DFT results

Within DFT (PBEsol), WHg2MgN4 in I-42m (remark: without LO-TO splitting) is found to have a highest-frequency Γ mode without LO–TO splitting of 857 cm⁻¹.